First-principles data

At the PBEsol level, ordered Cd0.5Zn0.5O (Pmc21, no. 26) (+2.25% (010) biaxial strain) shows a lattice constant a of 3.456 Å, a lattice constant b of 5.816 Å, a lattice constant c of 5.615 Å, a density of 6.173 g/cm³, a mean distance to the nearest neighbour of 2.038 Å and a shortest distance from Cd to its first shell of neighbours of 2.193 Å.